First-principles data

ZrMg₂Ba₁₂As₈Se₄ (No. 3)
functional: r²SCAN+rVV10
volumetric mass density: 4.87 g/cm3
ΔE vs. competing phases: 34 meV per atom
E_coh: 4.25 eV/atom

TcRe₄C₃ (No. 156)
functional: r2SCAN meta-GGA
enthalpy of formation: 0.0 eV/atom

MoMn₅O₁₃ (No. 147)
functional: r²SCAN+U+rVV10
remark: the magnetic order is undecided
magnetic moment per atom: 0.8 μB/atom

rock-salt LaS (Fm-3m), (100) surface
functional: r2SCAN meta-GGA
surface formation energy: 0.6 J m⁻²

Y₆N₇ (No. 123)
functional: r2SCAN meta-GGA
enthalpy of formation: -1.7 eV/atom

Sc₂Ba₃Te₂O₁₂ (No. 187)
functional: r2SCAN meta-GGA
magnetic moment per atom: 0.0 μB/atom

Ti₂ZrN₃ (No. 164), interstitial hydrogen atom
functional: r2SCAN meta-GGA
Eb of one added H atom: -1.77 eV
volume change on inserting one H atom: 2.8 Å³
Δμ_tot of the cell upon incorporation of a single H atom: 0.00 μ_B

gadolinium aluminum garnet (Al₅Gd₃O₁₂)
functional: HSE06 hybrid DFT
computed Eg^dir: 5.99 eV
computed Eg (with SOC): 5.97 eV
experiment: optical gap = 5.87 eV (garnet, UV/vis absorption)

N₃H₁₂CsSn₄Cl₁₂ (No. 1)
functional: HSE06 hybrid DFT
computed band gap: 3.2 eV

ZnCs₂Te₂ (No. 72)
functional: r²SCAN+rVV10
weighted surface energy γ̄ (Wulff shape): 0.24 J m⁻²
dominant facet family's share of the equilibrium crystal shape (ECS) area: 30 %
flatness of the Wulff construction: 1.21
Wulff shape elongation: 1.44
Wulff shape sphericity Ψ: 0.89
E_form (5 nm NP): -0.997 eV/atom

Ba2SrLa2Al2O9 (I4/mmm)
functional: r2SCAN meta-GGA
computed band gap: 2.6 eV

ZnNi₂Mg₅Sb₂Te₄ (No. 160)
functional: r2SCAN meta-GGA
mean atomic volume: 23 Å3/atom